DFT results

At the HSE level, 4H-Ge shows a computed direct gap E_g^dir of 0.57 eV.